| Formula | Symmetry | Method | Remark | E_form [eV/atom] |
|---|---|---|---|---|
| AgAlS2 (silver aluminum sulfide) | Amm2, no. 38 | DFT-r2SCAN | - | -0.75 |
| C4H7I2NTe2 | Cc, no. 9 | WC | doubtful: it includes the strain energy of another functional's geometry | -0.06 |
| BaCa2CdInZn2 | R3m, no. 160 | SG4 | - | -0.23 |
| Cu8Ni2RhRu | I4/mmm, no. 139 | MACE-MPA-0 (machine-learned potential) | - | 0.10 |
| Al2NP | Cm, no. 8 | DFT (LDA) | - | -1.04 |
| Cu3Mo | Pm-3n, no. 223 | DFT-PBEsol | - | 0.56 |
| SrO4 (strontium superoxide) | C2/c, no. 15 | DFT-PBEsol | - | -1.15 |
| Cs2UI6 | P-3m1 | SOGGA11 | doubtful: it includes the strain energy of another functional's geometry | -0.72 |